DFT results

| compound | symmetry | case | method | remark | result |
|---|---|---|---|---|---|
| Cu3InSe4 (copper indium selenide) | I-42m | - | DFT (r2SCAN) | - | mean atomic volume 22 Å³/atom |
| LiCaGaF6 (lithium calcium gallium fluoride) | P312 | O_i (q = 0) center, relative to the pure elements, supercell of 27 atoms | DFT (LDA) | doubtful: it includes the strain energy of another functional's geometry | formation energy 2.1 eV |
| intermetallic Fe4CoNi3 | I4/mmm | Pt_Ni center (next to 2 Co, 8 Fe and 2 Ni), 1 in every 12 substituted | DFT (r2SCAN) | - | ΔE_sub -0.4 eV |
| Cd3HgS2Se2 | R3m | - | DFT (r2SCAN) | - | calculated energy gap 0.6 eV |